Task: estimate the transition-state theory on optB88-vdW//r2SCAN+rVV10 (no better than guessing on published processes) result for the initial uptake of SiH2I2 after the inhibitor butanethiol (100 Pa; a full layer wherever it stays) on bare Cu(111) against SiOCH (modelled by methylated amorphous SiO<sub>2</sub> with 2.8 Si-CH<sub>3</sub> and 1.4 OH per nm²) (precursor supplied at 10 Pa) (remark: r2SCAN+rVV10 missed its lab check on sticking probabilities; first steps on ideal surfaces, not a film's selectivity; one patch of a glass that a learned potential made; the limits are for a further step that takes 1 s or no time; the slab may have a lower form; this approach missed its lab check on selectivity).
Answer: minimum log10 ratio of the uptake rate on Cu(111) to that on SiOCH at 250 °C -17.4 and upper bound of log_10(r_Cu(111)/r_SiOCH), r = uptake rate, at 250 °C -14.6